DFT results

elemental rhodium in Fm-3m, #225, Al diffusing by the vacancy mechanism, substitutional on the Rh site, paired with V_Rh / PBEsol on r²SCAN geometries (remark: the same calculation in r2SCAN missed its lab check on differences between solutes) / Ea for diffusion, equilibrium cv 3.94 eV / diffusion activation energy at constant vacancy concentration 1.77 eV
cubic Laves phase TaCr2, cell and coordinates from the r²SCAN meta-GGA / HSE06 + Boltzmann transport with a constant mean free path (remark: the same calculation in r2SCAN missed its lab check) / weak-field ordinary Hall coefficient at 295 K 0.785 ×10⁻¹⁰ m³/C
germanium-doped ZrO2, antipolar orthorhombic phase (Pbca), dopant concentration 6.25% of cation sites, in-plane lattice fixed to the polar phase's (111) plane at 0% biaxial strain, most stable orientation of this phase, one Zr30Ge2O64 special quasirandom structure / r²SCAN+rVV10 / effective coordination number (ECN) of Ge 5.3 / mean bond distance of Ge to its bonded neighbours 1.917 Å / effective coordination number (ECN) of Zr 6.8 / mean bond distance of Zr to its bonded neighbours 2.151 Å / effective coordination number (ECN) of O 3.3 / mean bond distance of O to its bonded neighbours 2.129 Å
pristine Mo(110), reaction Mo(NtBu)2(NMe2)2 → Mo(NtBu)2(NMe2)* + NMe2* (Mo(NtBu)2(NMe2)2 = bis(tert-butylimido)bis(dimethylamido)molybdenum) at a full inhibitor layer of 3-hexyne (bound by hexyne → C6H9* + ½ H2; 3.3 per nm²), 1.54 nm² periodic slab model / rev-vdW-DF2//r²SCAN+rVV10 (remark: not checked against measurements; from a constrained structure, not a true saddle; its electronic state is in doubt) / activation energy Ea referenced to the adsorbed state 4.04 eV
HfO2(001) (monoclinic, clean surface), ordered monolayer of the carboxylic acid C9H18O2 (R-COOH → RCOO* + H*, R = octyl, H* on a surface anion), 2.53 molecules per square nanometre, with 2 in the computational cell / rev-vdW-DF2 (remark: includes a rearrangement of the surface) / total number of gauche linkages in the tails 0 per cell / average number of bonds to the surface 2 per molecule / average O–Hf bond length (molecule–surface) 2.19 Å
chlorine incorporated in place of oxygen in an amorphous oxide of In, Ga and Zn in the atomic ratio 5:1:6, EF − E_CBM = 0, vs. ½Cl2 and ½O2 / hybrid DFT (HSE06) (remark: a learned potential made the glass; not checked against measurements; some sites trap no further electrons) / standard deviation of the defect formation energy across sites (q = +1) 0.38 eV
low quartz (silicon(IV) oxide), Hf-F pair (Hf_{Si}–F_{i}), charge -1, atom: Hf with 4 O at 1.95 to 2.00 Å and 1 F at 2.00 Å, part of the defect / HSE06 ΔSCF on r²SCAN geometries (remark: such values missed their lab check, which had only other elements; the frozen core may make Hf's shifts 10 to 20% too large) / ΔEB(Hf 4f) relative to Hf_Si (q = 0) -1.38 eV
adlayer of atomic Si on Si-terminated IrSi(011) (axes b < a < c), periodic surface cell of 1.57 square nanometres / r²SCAN+rVV10//rev-vdW-DF2 (remark: not checked against measurements; at best metastable in rev-vdW-DF2) / mean energy of formation per adsorbate from SiH4(g) and H2(g) at 15.3 per nm² -0.33 eV / mean energy of formation per adsorbate from SiH4(g) and H2(g) at 17.8 per nm² -0.11 eV
gas-phase reaction e + WSCl → WS + Cl⁺ + 2e / r²SCAN-D4//ωB97X-D3(BJ) (remark: not checked against measurements; a ground state's spin is unsure) / thermochemical threshold Eth(0 K) 18.20 eV
8-formula-unit perovskite BaTiO3 cell containing 1 Mg and 2 Ta in place of Ti atoms, most stable configuration found, fully relaxed cell, monoclinic Cm, pseudocubic a ≤ b ≤ c, monodomain, constant strain, T = 0 K / DFT (PBEsol) (remark: the same calculation in r2SCAN+rVV10 missed its lab check; the cell is polar, so this may be a frozen ferroelectric's response) / mean static relative permittivity 66.9 / static dielectric constant ε0 in the a direction 71.2 / static εr along b 64.8 / εc(0) 64.8
reaction NiO⁺(g) → Ni(g) + O⁺(g) / ωB97M-V//ωB97X-D3(BJ) (remark: not checked against measurements; the double hybrid and the other functionals disagree) / dissociation energy (T = 0 K) 8.35 eV
ZrO2:Yb (Pca2₁, 6.25% cation-site substitution, 1.56% of O sites vacant for charge balance), zero stress, one Zr30Yb2O63 SQS supercell, coherent switching path through the t-phase / r²SCAN+rVV10 (remark: 4f levels left out) / transition-state volume per cation 34.14 Å^3 / calculated energy band gap (at the transition state) 4.1 eV
(110)-cut slab of B1-AlN (Fm-3m) with 10 cationic layers and vacuum on both sides, adsorbate-free / one-shot HSE06 on r²SCAN+rVV10 orbitals and geometries (remark: this method missed its lab check; the k-mesh can miss a band edge) / mean bulk-based ionization potential (IP) of the top and bottom surfaces 6.06 eV
wurtzite-structure GaN containing 16.7 at.% calcium and 16.7 at.% tin relative to total cations, single-domain, fully relaxed Ga32Ca8Sn8N48 supercell, one special quasi-random structure / hybrid DFT (HSE06) (remark: the same calculation in r2SCAN+rVV10 missed its lab check) / piezoelectric coefficient d33 6.1 pm/V / piezoelectric coefficient d31 -2.8 pm/V / piezoelectric coefficient d15 -4.5 pm/V / d33,f (clamped film, along c) 3.95 pm/V
a 2-atom Co cluster on bare RuO2(110), unreacted with the surface / RPBE (remark: the same calculation in r2SCAN+rVV10 missed its lab check; rests on an intact structure that is metastable against reacting with the surface; the slab's magnetism may be an artefact) / energy of the heaped or upright form less the flat-lying form 1.22 eV
a-InGaZnO4 obtained at a quenching rate of 270 K ps⁻¹, O atom (bonded to 2 In and 1 Ga; 2.68 Å from the defect) at interstitial H (charge -1; as a hydroxyl; nearest metals Ga at 2.5 Å, In at 2.7 Å, Zn at 3.0 Å, In at 3.4 Å and In at 3.5 Å) / HSE06 on r²SCAN geometries (remark: such values missed their lab check; a learned potential made the glass; it may ionize in a larger cell; metals trap two of the electrons, and in HSE06 such forms are almost never as stable as charge +1) / ¹⁷O quadrupolar coupling constant C_Q 5.33 MHz
gas-phase dissociative electron attachment e⁻ + GaH2(NHMe) → GaH2 + NHMe⁻ / B2GP-PLYP-D3(BJ)//ωB97X-D3(BJ) (remark: not checked against measurements) / thermochemical threshold Eth(0 K) 3.38 eV
an isolated pair of neutral Xe and La atoms, lowest electronic state found, classical scattering by the repulsive part of the potential, by centre-of-mass energy / scalar-relativistic MP2 (remark: not checked against measurements; less sure, as one determinant describes the pair poorly) / momentum transfer cross-section σmt at a collision energy of 100 eV 6.96 Å² / momentum transfer cross-section σmt at a collision energy of 300 eV 4.17 Å² / momentum transfer cross-section σmt at a collision energy of 1000 eV 2.20 Å² / momentum transfer cross-section σmt at a collision energy of 3000 eV 1.15 Å²
the gas-phase dissociation PbS⁺ → Pb⁺ + S / ωB97M-V//ωB97X-D3(BJ) (remark: not checked against measurements) / dissociation energy (T = 0 K) 1.95 eV
interstitial F at the Σ7 (321)[-111] symmetric tilt grain boundary in CsCl-type RuAl, GB solute coverage = 3.0 atoms nm⁻² / PBEsol + Landauer transport (remark: the same calculation in r2SCAN missed its lab check on pure metals' clean boundaries; may not be converged) / segregation-induced change in GB specific resistance 0.12 fΩ m² / AR 1.19 fΩ m² / R̄ 62.0 % / Landauer conductance per unit area 0.5203 ×10¹⁵ S/m²
loss of iodine from SiI3OC(CH3)(CHC(CH3)(O))* to form SiI2OC(CH3)(CHC(CH3)(O))* and I* on the RuSi(110) facet (CsCl-type, Ru/Si-terminated) / harmonic transition-state theory on RPBE//rev-vdW-DF2 (remark: it probably has a faster way to split) / common logarithm of the rate constant of the back reaction in s⁻¹ per site, at 300 °C and unit coverages -7.4 / log10 of the reactive sticking probability at 300 °C -17.5
Cl atom elimination from IrCl3(NH2) upon gas-phase electron capture to leave the IrCl2(NH2)⁻ anion / r²SCAN-D4//ωB97X-D3(BJ) (remark: not checked against measurements) / thermochemical threshold Eth(0 K) 0.54 eV
one Hf atom on free-standing monolayer 1H-MoS2 with three empty S columns about one ring / r²SCAN+rVV10 (remark: not checked against measurements; assumes that the spin changes freely; leaving the opening costs more) / penetration barrier through the sheet from the landing site 2.62 eV
gas-phase reaction BH2(NHMe) → BH2 + NHMe / PBE0-D3(BJ) (remark: not checked against measurements) / bond dissociation enthalpy (BDE) at 298 K 563.1 kJ/mol / ΔS of reaction at T = 298 K and p = 1 bar 171 J/(mol K)
zinc-blende indium monoarsenide in F-43m, #216, substitutional Sb on the In site (SbIn), defect charge +2, concentration 1e20 cm⁻³, carrier-phonon scattering not included / r²SCAN + T-matrix and Boltzmann transport (remark: this method missed its lab check on dopants that give free carriers; the defect's scattering is probably a little low; the host's gap nearly or wholly closes in this functional) / mean phonon scattering rate at 0.5 THz due solely to defect-induced IFC changes 0.013 ns⁻¹ / mean phonon scattering rate at 1 THz due solely to defect-induced IFC changes 0.47 ns⁻¹ / mean phonon scattering rate at 1.5 THz due solely to defect-induced IFC changes 34 ns⁻¹ / mean phonon scattering rate at 2 THz due solely to defect-induced IFC changes 34 ns⁻¹
GaCl3/Si(100)-(2×1)-Cl (one Cl bonded to each dimer atom), non-dissociative adsorption, θ = 0.85 nm⁻² / HSE06-D3//r²SCAN+rVV10 (remark: not checked against measurements; counts from the monomer, though the vapour can be largely dimers) / electronic adsorption energy ΔE_ads, exothermic negative -0.48 eV
amorphous In-Zn oxide (In:Zn = 1:5), Zn atom (neighbours O at 1.90, 2.01, 2.02 and 2.11 Å; nearest metal Zn at 2.79 Å), defect-free, quenched sample 1 / r²SCAN ΔSCF (remark: not checked against measurements; a learned potential made the glass) / Zn 2p core-level binding energy shift relative to the Zn average in the defect-free film 0.25 eV
diamond-cubic germanium, Ga-H pair (Ga_{Ge}–H_{i}), 0 charge state, lattice parameters fixed at experimental values / DFT (r2SCAN) / Ge Bader charge (one atom, 2.4 Å from the defect center) 0.23 e / Ge Bader charge (one atom, 2.6 Å from the defect center) -0.10 e / average net Bader charge of 2 germanium atoms at a distance of 2.7 Å from the defect centre -0.11 e / average net Bader charge of 3 germanium atoms at a distance of 3.8 Å from the defect centre 0.00 e / average net Bader charge of 4 germanium atoms at a distance of 4.0 Å from the defect centre 0.01 e / Ge Bader charge (one atom, 4.3 Å from the defect center) -0.01 e
SiH2Cl2 on bare θ-phase TaN(0001) terminating in Ta, coverage 1.12 per nm², reacted: split into SiH2 (on Ta) and 2 × Cl (on Ta), 2 Si-Cl bonds opened / vdW-DF2 (remark: the same calculation in r2SCAN+rVV10 missed its lab check; the surface is metastable, as it has a lower form; other products may be lower) / reactive adsorption energy E_ads vs. gas-phase adsorbate (more negative = stronger binding) -4.60 eV
gas-phase reaction Pt(CH3)3Cp → Pt(CH3)3 + Cp / a collision-limit estimate on r²SCAN-D4//PBE0-D3(BJ) with Lindemann falloff (remark: not checked against measurements) / lg(k_upper / s⁻¹) at 300 °C, 100 Pa of N2 -5.1
amorphous SiO2 with one added Ca atom, EF at midgap / PBEsol on r²SCAN geometries (remark: not checked against measurements; a learned potential made the glass) / ground-state charge state 2 e
Mn at the coincidence interface of Rh(111) with Ti-terminated TiN(111), most stable site, one solute atom per 1.00 nm², matched at 16:13 surface cells, rotated by 13.9°, TiN strained by -0.4% and -0.4% / DFT (r2SCAN) (remark: an idealized interface, with no sites tried inside the TiN) / distance between the manganese solute and its closest rhodium neighbor 2.66 Å / Mn solute charge from Bader analysis 0.89 e / magnetic moment of the Mn solute (Hirshfeld) 3.74 Bohr magnetons / atomic volume of the Mn solute (Voronoi) 13.9 Å^3